Simulation summary

| compound | system | functional | remark | workfunction [eV] |
|---|---|---|---|---|
| NbWS4 | sheet, +0.8% biaxial strain in its plane | GGA-PBEsol | - | 6.07 |
| iron selenide | nanosheet | SCAN | doubtful | 4.44 |